r²SCAN+rVV10 predicts that the etch step (*O)3Si(CH3) + HF(g) + HF(g) → (*O)2SiF(CH3) + *OH + HF(g) (HF breaking the Si-O back bond, with a second HF as the proton's relay) on Si-CH3-terminated α-cristobalite SiO2(101) at 4.9 groups nm⁻² (supercell cross-section 1.63 nm²) has a pre-reaction highest occupied energy level of the slab with respect to vacuum of -7.32 eV, an E_LUMO (slab, before reaction, vs. vacuum) of -0.65 eV, an E_HOMO of the reacted slab (E_vac = 0, any gas product removed) of -7.22 eV and a bottom of the slab's unoccupied states relative to vacuum at the end of the step, with any evolved gas removed of -0.65 eV.